When tetragonal HfN4Ti2Zr in I-4m2 is calculated with r2SCAN, the density of electronic states g(E) within roughly 0.4 eV on either side of the Fermi level is 0.409 states/eV per atom.
We ran LDA on rhombohedral CoCuSi4 in R-3m and found that its density of electronic states g(E) within roughly 0.4 eV on either side of the Fermi level is 0.300 states/eV per atom.
We ran rev-vdW-DF2 on a neutral Al vacancy in Ir3Al in Pm-3m (32-atom cell) and found that its density of electronic states g(E) within roughly 0.4 eV on either side of the Fermi level is 0.952 states/eV per atom.
We ran r2SCAN on cubic Ta3Ti in Fm-3m and found that its density of electronic states g(E) within roughly 0.4 eV on either side of the Fermi level is 1.514 states/eV per atom.
We ran PBEsol on Cu substituting for Fe (CuFe) (4-fold site) in tetragonal Fe3O4 in I41/amd (sublattice concentration 1/12) and found that its density of electronic states g(E) within roughly 0.4 eV on either side of the Fermi level is 0.655 states/eV per atom, its spin polarization P close to the Fermi level is -20.09 %, its net μ_spin per cell is 20.35 μ_B and its largest atomic spin magnetic moment is 3.490 μ_B.
When a neutral vacancy on the Zr sublattice (VZr) (site 2 of 2) in monoclinic HfN5Ti2Zr2 in Cm (cell size N_atoms = 30) is calculated with PBEsol, the density of electronic states g(E) within roughly 0.4 eV on either side of the Fermi level is 0.292 states/eV per atom.
When beta-Ag2Te in P21/c is calculated with revPBE (remark: doubtful), the density of electronic states g(E) within roughly 0.4 eV on either side of the Fermi level is 0.061 states/eV per atom.
We ran PBE on a neutral Cu vacancy in Sr2CuAsO6 in Fm-3m (40-atom cell) (remark: doubtful) and found that its density of electronic states g(E) within roughly 0.4 eV on either side of the Fermi level is 0.656 states/eV per atom.
When trigonal AlCTaTi in P-3m1 is calculated with optB86b-vdW, the density of electronic states g(E) within roughly 0.4 eV on either side of the Fermi level is 0.331 states/eV per atom.
We ran PBEsol on a neutral vacancy on the Al sublattice (VAl) in rhombohedral AlCu in R-3m (cell size N_atoms = 32) and found that its density of electronic states g(E) within roughly 0.4 eV on either side of the Fermi level is 0.358 states/eV per atom.
When a neutral vacancy on the In sublattice (VIn) in rhombohedral InLi4Na2Sb in R-3m (cell size N_atoms = 32) is calculated with PBEsol, the density of electronic states g(E) within roughly 0.4 eV on either side of the Fermi level is 0.287 states/eV per atom.
We ran PBEsol on a neutral vacancy on the Nb sublattice (VNb) in CNb2P MAX phase (cell size N_atoms = 32) and found that its density of electronic states g(E) within roughly 0.4 eV on either side of the Fermi level is 0.275 states/eV per atom.
When W substituting for Mo (WMo) in hexagonal MoNbTe4 in P-6m2 (sublattice concentration 1/4) is calculated with rev-vdW-DF2, the density of electronic states g(E) within roughly 0.4 eV on either side of the Fermi level is 0.453 states/eV per atom.
We ran PBEsol on Hf substituting for Mg (HfMg) in C15 MgZn2 (sublattice concentration 1/8) and found that its density of electronic states g(E) within roughly 0.4 eV on either side of the Fermi level is 0.307 states/eV per atom.
We ran rSCAN on a neutral vacancy on the Co sublattice (VCo) (14-fold site) in tetragonal Co3Fe2 in I4/mmm (cell size N_atoms = 25) and found that its density of electronic states g(E) within roughly 0.4 eV on either side of the Fermi level is 0.460 states/eV per atom, its spin polarization P close to the Fermi level is -41.95 %, its net μ_spin per cell is 53.85 μ_B and its largest atomic spin magnetic moment is 3.007 μ_B.
We ran PBEsol on hexagonal AlC2Nb4Ti in P-6m2 and found that its density of electronic states g(E) within roughly 0.4 eV on either side of the Fermi level is 0.688 states/eV per atom.
We ran PBEsol on Fe substituting for Co (FeCo) (site 9 of 9) in trigonal Co9Cu5 in P3m1 (dopant: Fe, 3.7%) and found that its density of electronic states g(E) within roughly 0.4 eV on either side of the Fermi level is 0.878 states/eV per atom, its spin polarization P close to the Fermi level is -51.32 %, its net μ_spin per cell is 42.67 μ_B and its largest atomic spin magnetic moment is 2.491 μ_B.
We ran PBE on a neutral N interstitial (N_i) in cubic Ga3N4Ti in Pm-3m (cell size N_atoms = 32) and found that its density of electronic states g(E) within roughly 0.4 eV on either side of the Fermi level is 0.247 states/eV per atom.
When a neutral vacancy on the Ti sublattice (VTi) in orthorhombic Mo2Si6Ti in C222 (cell size N_atoms = 36) is calculated with PBE, the density of electronic states g(E) within roughly 0.4 eV on either side of the Fermi level is 0.304 states/eV per atom.
We ran r2SCAN on Cu substituting for Ni (CuNi) in hexagonal MoNiP in P-62m (sublattice concentration 1/9) and found that its density of electronic states g(E) within roughly 0.4 eV on either side of the Fermi level is 0.621 states/eV per atom.
When monoclinic BaGe2Pb in C2/m is calculated with r2SCAN (remark: doubtful), the density of electronic states g(E) within roughly 0.4 eV on either side of the Fermi level is 0.418 states/eV per atom.
We ran PBEsol on N substituting for O (NO) in O'3-NaNiO2 in C2/m (dopant: N, 5.56%) and found that its density of electronic states g(E) within roughly 0.4 eV on either side of the Fermi level is 0.319 states/eV per atom, its spin polarization P close to the Fermi level is 66.71 %, its net μ_spin per cell is 7.988 μ_B and its largest atomic spin magnetic moment is 0.711 μ_B.
We ran PBE on hexagonal ordered Ta0.5Nb0.5N in P-6 and found that its density of electronic states g(E) within roughly 0.4 eV on either side of the Fermi level is 0.136 states/eV per atom.
We ran r²SCAN+D3(BJ)-ATM on Mo substituting for Ti in TiTaSi4 in F222 (1 in 6) and found that its density of electronic states g(E) within roughly 0.4 eV on either side of the Fermi level is 0.295 states/eV per atom.